{"formula": "Rh(Me-amd)(CO)2(ads) → Rh(CH3NC(CH3)NCH2)(CO)2(ads) + H(ads) on the Rh(111) surface precovered with 23.5 B atoms per nm²", "case": "1.57 nm² cell, Me-amd: N,N'-dimethylacetamidinate", "xc": "rev-vdW-DF2", "remark": "this method missed its lab check on clean surfaces' barriers; the surface itself rearranges; an adsorbed state may be short-lived; the layer has a lower arrangement that the search missed; the search may have missed a lower arrangement of the layer", "transition-state energy relative to the adsorbed reactant [eV]": 0.40}